Calculated properties

Calculations on HfPb<sub>2</sub>Si<sub>3</sub>N<sub>8</sub> (C2, no. 5) with DFT (PBE) (remark: doubtful: the gap is so narrow that the bands may be inverted) yield a hole mass (harmonic mean over directions) of 2.110 m_e.